Simulation summary

Formula, Symmetry, Case, Method, Remark, Result
urea phase IV (CH4N2O), -, at 0.5 GPa, TASK, -, directionally averaged hole effective mass (harmonic mean) 3.629 m₀
ordered ZnS0.25Se0.75, Amm2, -1% uniaxial strain along [010], DFT (PBEsol), -, "directionally averaged hole effective mass (harmonic mean) 0.265 m₀; ΔE vs. the undeformed cell 0.625 meV per atom; σ (uniaxial, tension positive) -0.835 GPa"
orthorhombic tungsten(VI) oxide, Pbcn, "-3% biaxial strain in the (001) plane, other dimensions held", DFT (PBEsol), doubtful, directionally averaged hole effective mass (harmonic mean) 1.774 m₀
C6H8N10O10, P-1, at 3 GPa, r²SCAN+D3(BJ), doubtful, directionally averaged hole effective mass (harmonic mean) 2.261 m₀
scandium gallium aluminum oxide ScGaAl2O6, P-3m1, -, DFT-LDA, doubtful, directionally averaged hole effective mass (harmonic mean) 0.901 m₀
SrH2F4, Fddd, on the lattice of CaH2F4, GLLB-SC, doubtful, directionally averaged hole effective mass (harmonic mean) 3.374 m₀
C8H18As2O4, C2/m, at 2 GPa, r²SCAN+D4, -, directionally averaged hole effective mass (harmonic mean) 3.364 m₀
MgGaScSe2STe, P1, on the lattice of MgGaAlSe2STe, DFT (PBEsol), doubtful, directionally averaged hole effective mass (harmonic mean) 1.458 m₀
CH3GeNO, Pnma, at 4 GPa, r²SCAN+D3(BJ), -, directionally averaged hole effective mass (harmonic mean) 2.011 m₀
B2S2O9, C2, -, rev-vdW-DF2, doubtful, directionally averaged hole effective mass (harmonic mean) 2.817 m₀
C18H12N2S2, C2, -, PBEsol+D3, -, directionally averaged hole effective mass (harmonic mean) 2.560 m₀
barium hafnium titanium oxide Ba3HfTi2O9, Amm2, -1.5% biaxial strain in the (010) plane, DFT (PBEsol), -, directionally averaged hole effective mass (harmonic mean) 1.247 m₀; ΔE vs. the undeformed cell 6.780 meV per atom; mean biaxial stress (tension positive) -5.289 GPa